Ba2CuMn(P2O7)2 [P1] by r2SCAN+U => Mn quadrupolar coupling magnitude 60.3 MHz, highest Mn NQR frequency 18.0 MHz
LaCoGe₃ [I4mm] by r²SCAN => Co quadrupolar coupling magnitude 30.3 MHz, highest Co NQR frequency 6.48 MHz